Calculated properties

Na2LiTl2Br5 in C2/m, no. 12 by BEEF-vdW → energy of formation -1.43 eV per atom
AuSb in P63/mmc, no. 194 by PET-OMat-S (machine-learned potential) → energy of formation -0.04 eV per atom
Sr2HgP2 in I4/mmm, no. 139 by r2SCAN → energy of formation -0.97 eV per atom
Sr2RhGa in R3m, no. 160 by r2SCAN+SOC → energy of formation -0.52 eV per atom
Na2Ca2AsP in P-4m2, no. 115 by PBEsol → energy of formation -0.83 eV per atom
Ra4S3O in C2/m by HSE06 → energy of formation -2.05 eV per atom
HgIn2Se2Te2 in C2, no. 5 by PET-OMat-S (machine-learned potential) → energy of formation -0.38 eV per atom
ZrWS4 in P2/m, no. 10 by rVV10 → energy of formation -1.09 eV per atom
CsBaF3 in R3c, no. 161 by LDA (remark: doubtful: it includes the strain energy of another functional's geometry) → energy of formation -3.54 eV per atom
K2RbLaI6 in R3 by HSE06 (remark: doubtful: it includes the strain energy of another functional's geometry) → energy of formation -1.74 eV per atom
Au2In2B in Immm, no. 71 by OFR2 (remark: doubtful: it includes the strain energy of another functional's geometry) → energy of formation 0.28 eV per atom
BaCoPtP2 in I-4m2 by LDA → energy of formation -0.85 eV per atom
ScAuS2 in R3m by PBEsol → energy of formation -1.13 eV per atom
Ta4Nb2Mo in Cmmm by HSE06 → energy of formation 0.04 eV per atom
Rb2NaLiZn2Se4 in C222 by HSE06 → energy of formation -1.12 eV per atom
WAlO4 in C2/m, no. 12 by LDA (remark: doubtful: it includes the strain energy of another functional's geometry) → energy of formation -2.88 eV per atom
NaBaSF in P4/nmm by PET-MAD-S 1.6 (machine-learned potential) → energy of formation -2.68 eV per atom
GaAl4As4Sb in Imm2, no. 44 by PET-MAD-S 1.6+D3(BJ) (machine-learned potential) → energy of formation -0.47 eV per atom
MgZrRuRh in F-43m by PBEsol → energy of formation -0.52 eV per atom
KNaAg2Se2 in P-3m1, no. 164 by SCAN (remark: doubtful: it includes the strain energy of another functional's geometry) → energy of formation -0.74 eV per atom
SiSbH in R3m, no. 160 by PBEsol+D3(BJ) (remark: doubtful: it includes the strain energy of another functional's geometry) → energy of formation 0.22 eV per atom
Zn2Si2Sb3As in C2, no. 5 by r2SCAN → energy of formation -0.07 eV per atom
BaTl2As2 in R-3m, no. 166 by HSE06 (remark: doubtful: it includes the strain energy of another functional's geometry) → energy of formation -0.52 eV per atom
SnPd2Cu in Fm-3m, no. 225 by HSE06 → energy of formation -0.57 eV per atom
SrCuSi in P4/nmm, no. 129 by r2SCAN → energy of formation -0.35 eV per atom
NaAg3TiSe4 in P-43m, no. 215 by SCAN → energy of formation -0.72 eV per atom
TiVGe2Si2 in F222, no. 22 by HSE06 → energy of formation -0.40 eV per atom
hafnium(IV) silicate in P4/nbm, no. 125 by rMS-RPBEl → energy of formation -2.88 eV per atom [lab value: HfSiO4 (hafnon (zircon structure), I41/amd): formation enthalpy -2050.6 kJ/mol (298 K, drop solution calorimetry)]
Ni2In in Fd-3m, no. 227 by optB88-vdW → energy of formation 0.03 eV per atom
ZrNbVN3 in Cm, no. 8 by HSE06 (remark: doubtful: it includes the strain energy of another functional's geometry) → energy of formation -1.23 eV per atom
Zr3Hf2AlC2 in P3m1, no. 156 by SCAN → energy of formation -0.67 eV per atom
B3As2Sb in P-4m2, no. 115 by RPA@r2SCAN → energy of formation 0.02 eV per atom